PBE gives HfTiSi4(010) (Amm2) (7.2 Å film) a surface formation energy of 1.90 J/m2.
r2SCAN+rVV10 gives InAlP2(11-20) (R3m) (8.0 Å film) (remark: doubtful: it includes the strain energy of another functional's geometry) a surface formation energy of 0.91 J/m2.
LDA gives the (11-20) surface of MgScGaO4 (R3m) (6.6 Å film) (remark: doubtful: it includes the strain energy of another functional's geometry) a surface formation energy of 1.40 J/m2.
PBEsol predicts that B1 CsI(110) (8.3 Å film) has a surface formation energy of 0.16 J/m2.
MACE-MPA-0 (machine-learned potential) predicts that MgSiO3(100) (C2/m) (15.6 Å film) has a surface formation energy of 0.86 J/m2.
PET-OMat-S (machine-learned potential) gives the (10-10) surface of HfZr2CN2 (P-3m1) (5.6 Å film) a surface formation energy of 2.52 J/m2.
r2SCAN predicts that the (001) surface of rock-salt YAs (Fm-3m) (5.7 Å film) has a surface formation energy of 0.74 J/m2.
r2SCAN gives the (100) surface of tetragonal YC2 (I4/mmm) (3.6 Å film) a surface formation energy of 1.15 J/m2.
Buckingham (force field) predicts that rutile TiO2(001) (P42/mnm) (7.4 Å film) has a surface formation energy of 2.44 J/m2. Experimentally, TiO2 (rutile, P42/mnm) has a mean surface energy of 2.2 J/m² (calorimetry).
LAK predicts that the (001) surface of galena (PbS) (Fm-3m) (8.9 Å film) (remark: doubtful: it includes the strain energy of another functional's geometry) has a surface formation energy of 0.28 J/m2.
CHGNet 0.3.0 (machine-learned potential) predicts that PdNi(10-10) (R-3m) (4.6 Å film) has a surface formation energy of 1.33 J/m2.
EAM (force field) gives the (110) surface of B2 PdCu (Pm-3m) (8.5 Å film) (remark: doubtful: this method may have relaxed the cell to another structure than the given one) a surface formation energy of 1.53 J/m2.
PBEsol predicts that ScBC(11-20) (P63/mmc) (5.8 Å film) has a surface formation energy of 2.55 J/m2.
PBEsol predicts that Hf2CSi(100) (Pmn21) (9.6 Å film) has a surface formation energy of 2.23 J/m2.
PBE gives PtTe2(11-20) (P-3m1) (4.1 Å film) a surface formation energy of 0.52 J/m2.
AM05 predicts that PbGe(11-20) (P3m1) (7.8 Å film) (remark: doubtful: it includes the strain energy of another functional's geometry) has a surface formation energy of 0.35 J/m2.
LAK predicts that the (11-20) surface of GaAlAsSb (P3m1) (4.2 Å film) (remark: doubtful: it includes the strain energy of another functional's geometry) has a surface formation energy of 0.48 J/m2.
MS2 gives CaNiGeH(100) (P4/nmm) (3.9 Å film) (remark: doubtful: it includes the strain energy of another functional's geometry) a surface formation energy of 1.06 J/m2.
MS2 predicts that MgCd2ZnTe4(010) (Cm) (11.5 Å film) (remark: doubtful: it includes the strain energy of another functional's geometry) has a surface formation energy of 0.29 J/m2.
PET-OMAD-S (machine-learned potential) predicts that NaLaS2(110) (I41/amd) (6.1 Å film) has a surface formation energy of 0.72 J/m2.
PBE gives FeNiB2(010) (Pmc21) (7.9 Å film) (remark: doubtful) a surface formation energy of 2.68 J/m2.
PW91 predicts that W4Cr(0001) (R-3m) (4.5 Å film) (remark: doubtful: it includes the strain energy of another functional's geometry) has a surface formation energy of 3.56 J/m2.
PBEsol predicts that In2PAs(110) (I-42d) (4.3 Å film) (remark: doubtful: it includes the strain energy of another functional's geometry) has a surface formation energy of 0.49 J/m2.
PET-OMat-S (machine-learned potential) predicts that In3As2Sb(100) (I-4m2) (8.8 Å film) has a surface formation energy of 0.40 J/m2.